DFT results

[ωB97M-V//ωB97X-D3(BJ)] gas-phase dissociation Sc(vinyl)Cl2⁻ (rearranged) → ScCl2 + C2H3⁻ (remark: not checked against measurements; unsure, as CCSD(T) disagrees): dissociation energy at 0 K = 4.09 eV
[ωB97M-V//ωB97X-D3(BJ)] gas-phase dissociation SnMe3(OiPr)⁻ → SnMe2(OiPr)⁻ + CH3 (remark: not checked against measurements; the ion is at best metastable): dissociation energy at 0 K = 0.64 eV
[ωB97M-V//ωB97X-D3(BJ)] the gas-phase dissociation TiF4⁻ → TiF3 + F⁻ (remark: not checked against measurements): dissociation energy at 0 K = 3.99 eV
[ωB97M-V//ωB97X-D3(BJ)] gas-phase dissociation ZrCl2(OiPr)⁺ → ZrCl(OiPr)⁺ + Cl (remark: not checked against measurements): dissociation energy at 0 K = 4.68 eV
[ωB97M-V//ωB97X-D3(BJ)] the gas-phase dissociation SiPhCl3⁻ → SiCl3 + Ph⁻ (remark: not checked against measurements): dissociation energy at 0 K = 3.68 eV
[ωB97M-V//ωB97X-D3(BJ)] gas-phase dissociation BMe2(iPr)⁺ → BMe2⁺ + iPr (remark: not checked against measurements): dissociation energy at 0 K = 1.09 eV
[ωB97M-V//ωB97X-D3(BJ)] gas-phase dissociation MoH6⁺ (rearranged) → MoH5⁺ (rearranged) + H (remark: not checked against measurements): dissociation energy at 0 K = 2.53 eV
[ωB97M-V//ωB97X-D3(BJ)] gas-phase dissociation GeMeEt⁻ → GeEt⁻ + CH3 (remark: not checked against measurements): dissociation energy at 0 K = 2.49 eV
[ωB97M-V//ωB97X-D3(BJ)] gas-phase dissociation SnF4(NMe3)⁻ → SnF4⁻ + NMe3 (remark: not checked against measurements): dissociation energy at 0 K = 0.43 eV
[ωB97M-V//ωB97X-D3(BJ)] gas-phase dissociation SnCl2(OtBu)⁺ → SnCl2⁺ + OtBu (remark: not checked against measurements; the ion is at best metastable): dissociation energy at 0 K = 3.35 eV
[ωB97M-V//ωB97X-D3(BJ)] gas-phase dissociation 1,4-C6H4F2⁺ → C6H4F⁺ (SMILES Fc1cc[c]cc1) + F, parent molecule: 1,4-difluorobenzene (remark: not checked against measurements): dissociation energy at 0 K = 4.99 eV
[ωB97M-V//ωB97X-D3(BJ)] gas-phase dissociation Zn(O2CH)2⁻ (rearranged) → Zn(O2CH) + O2CH⁻ (remark: not checked against measurements): dissociation energy at 0 K = 1.76 eV
[ωB97M-V//ωB97X-D3(BJ)] reaction TaCl₃(NH₂)⁺(g) → TaCl₃⁺(g) + NH₂(g) (remark: not checked against measurements): dissociation energy at 0 K = 4.90 eV
[ωB97M-V//ωB97X-D3(BJ)] the gas-phase dissociation SnH2⁻ → SnH⁻ + H (remark: not checked against measurements): dissociation energy at 0 K = 2.64 eV
[ωB97M-V//ωB97X-D3(BJ)] the gas-phase dissociation HNCO⁺ → HNC + O⁺, parent molecule: isocyanic acid (remark: not checked against measurements; unsure, as CCSD(T) disagrees): dissociation energy at 0 K = 8.03 eV
[ωB97M-V//ωB97X-D3(BJ)] gas-phase dissociation Cu(vtms)⁺ (rearranged) → Cu⁺ + SiMe3(vinyl), vtms: vinyltrimethylsilane (remark: not checked against measurements): dissociation energy at 0 K = 2.75 eV
[ωB97M-V//ωB97X-D3(BJ)] reaction ZnCl(NH₂)⁺(g) → ZnCl⁺(g) + NH₂(g) (remark: not checked against measurements): dissociation energy at 0 K = 2.98 eV
[ωB97M-V//ωB97X-D3(BJ)] reaction GeH(OH)₂⁺(g) → Ge(OH)₂(g) + H⁺(g) (remark: not checked against measurements): dissociation energy at 0 K = 7.01 eV
[ωB97M-V//ωB97X-D3(BJ)] reaction MoF₂Cl₃⁺(g) → MoFCl₃(g) + F⁺(g) (remark: not checked against measurements): dissociation energy at 0 K = 11.28 eV
[ωB97M-V//ωB97X-D3(BJ)] Rh(NH₂)₂⁻ + NH₂ dissociation channel of gas-phase Rh(NH₂)₃⁻ (remark: not checked against measurements; a ground state's spin is unsure): dissociation energy at 0 K = 2.16 eV
[ωB97M-V//ωB97X-D3(BJ)] gas-phase elimination of atomic fluorine from CF₂⁺ yielding CF⁺ (remark: not checked against measurements): dissociation energy at 0 K = 3.07 eV
[ωB97M-V//ωB97X-D3(BJ)] gas-phase dissociation SeH(OiPr)⁻ → Se(OiPr)⁻ + H (remark: not checked against measurements): dissociation energy at 0 K = 1.69 eV
[ωB97M-V//ωB97X-D3(BJ)] gas-phase dissociation CHF2CN⁻ (much stretched) → CHF2 + CN⁻, parent molecule: difluoroacetonitrile (remark: not checked against measurements; the ion is at best metastable; a dipole-bound anion wouldn't show in this basis): dissociation energy at 0 K = 0.70 eV
[ωB97M-V//ωB97X-D3(BJ)] the gas-phase dissociation SiCl3I⁺ → SiCl3 + I⁺ (remark: not checked against measurements): dissociation energy at 0 K = 3.69 eV
[ωB97M-V//ωB97X-D3(BJ)] gas-phase dissociation Ni(NMe2)⁻ → Ni⁻ + NMe2 (remark: not checked against measurements; the double hybrid and the other functionals disagree; a ground state's spin is unsure): dissociation energy at 0 K = 1.96 eV
[ωB97M-V//ωB97X-D3(BJ)] reaction W(C₂H₄)(CO)₅⁺(g) → W(CO)₅⁺(g) + C₂H₄(g) (remark: not checked against measurements; far from the other functionals): dissociation energy at 0 K = 1.86 eV
[ωB97M-V//ωB97X-D3(BJ)] loss of Cl⁻ from gaseous MoCl₃Br⁻ to give MoCl₂Br (remark: not checked against measurements): dissociation energy at 0 K = 2.69 eV
[ωB97M-V//ωB97X-D3(BJ)] reaction MoCl(CO)₂⁺(g) → Mo(CO)₂(g) + Cl⁺(g) (remark: not checked against measurements; a ground state's spin is unsure): dissociation energy at 0 K = 9.65 eV
[ωB97M-V//ωB97X-D3(BJ)] unimolecular decomposition NbF₄⁻ → F + NbF₃⁻ in vacuum (remark: not checked against measurements; a ground state's spin is unsure): dissociation energy at 0 K = 6.29 eV
[ωB97M-V//ωB97X-D3(BJ)] unimolecular decomposition FeI₂(CO)₄⁻ → I + FeI(CO)₄⁻ in vacuum (remark: not checked against measurements; far from the other functionals; the double hybrid and the other functionals disagree): dissociation energy at 0 K = 1.70 eV
[ωB97M-V//ωB97X-D3(BJ)] gas-phase dissociation SiMe(NC4H8)⁻ → SiMe⁻ + NC4H8, ligand: pyrrolidino (remark: not checked against measurements; more diffuse functions might bind the anion more; the ion is at best metastable): dissociation energy at 0 K = 3.10 eV
[ωB97M-V//ωB97X-D3(BJ)] unimolecular decomposition ReO₂Br⁻ → Br + ReO₂⁻ in vacuum (remark: not checked against measurements): dissociation energy at 0 K = 4.05 eV